First-principles data

Calculations on a Ni-on-Ge substitution in tetragonal tungsten digermanide in I4/mmm (5.56% Ni) with HISS yield an electronic density of states near the Fermi level (within about 0.4 eV) of 0.241 states/eV per atom.
Calculations on the (100) surface of BaMn2Bi2 in I4/mmm (6.8 Å film) with HSE (remark: not the ground state; doubtful) yield a work function φ of 3.4 eV.
Calculations on a (11-20) film of BaAlSnH (about 11 Å thick (on the ordered crystal's own axes), with Cl for the outermost H) with WC yield an IP of 4.0 eV.
Calculations on a (100)-oriented tetragonal Cs2CuMnCl6 surface in I4/mmm (7.2 Å film) with SevenNet-0 (machine-learned potential) yield a surface energy per unit area of 0.1 J/m2.
With r²SCAN, we obtain for orthorhombic La2Y2BiSb in Imma a cell volume per atom of 32 A^3/atom.
Calculations on a (001)-oriented tetragonal ScMnSi surface in P4/nmm (13.3 Å film) with r²SCAN yield a total magnetic moment per atom of 0.7 μB/atom.
Calculations on the (110) surface of Mg3Au2In in P4/mmm (9.4 Å film) with r²SCAN yield an electronic density of states near the Fermi level (within about 0.2 eV) of 0.351 states/eV per atom.
With r²SCAN, we obtain for neutral antisite Au on the Pd sublattice (site 2 of 2) in monoclinic Pd3AuTe8 in C2/m (36-atom cell, from the pure elements) (remark: doubtful: the cell, or its vacuum, may be too small for this result) a defect formation energy of 0.8 eV.
Calculations on tetragonal lead(II) oxide in I4/m with rVV10 yield a theoretical maximum bandgap in the neighbourhood of the Fermi energy of 0.967 eV and a theoretical HOMO-LUMO gap of 0.967 eV. In experiments on PbO (phase not stated), the band gap is 2.8 eV.
Calculations on neutral interstitial Mo in triclinic W2Mo2STe7 in P1 (24-atom cell) with r²SCAN+rVV10 (remark: doubtful: the result may have an error that comes from the set-up or the analysis) yield a largest atomic shift in the host crystal of 2.002 Å.
Calculations on hexagonal YAuSi in P63mc with HSE yield an electronic density of states near the Fermi level (within about 0.4 eV) of 0.334 states/eV per atom.
Calculations on a Cr-on-W substitution in triclinic WTi2VC4 in P-1 (1 in 4) with GGA-PBEsol yield a substitution energy of 0.4 eV.
Calculations on a (11-20)-oriented rhombohedral Sn2Ge3SeTe4 surface in R3m (8.7 Å film) with PET-OMAD-S (machine-learned potential) yield a surface energy per unit area of 0.3 J/m2.
With GGA-PBEsol, we obtain for the neutral F vacancy (2-fold site) in tetragonal Rb2NaNbOF5 in I4mm (30-atom cell, from the pure elements) a defect formation energy of 6.6 eV.
Calculations on a Nb-on-vanadium substitution in layered perovskite Sr2VO4 (1 in 5) with GGA-PBEsol yield an electronic density of states near the Fermi level (within about 0.4 eV) of 0.253 states/eV per atom, a spin polarization P close to the Fermi level of 74.86 %, a total spin magnetic moment of the cell of 4.26 μ_B and a largest local spin magnetic moment μ_spin of 0.801 μ_B.
Calculations on a (110)-oriented tetragonal Ti2Nb2CN3 surface in P4/mmm (10.8 Å film) with HISS yield an electronic density of states near the Fermi level (within about 0.2 eV) of 0.300 states/eV per atom.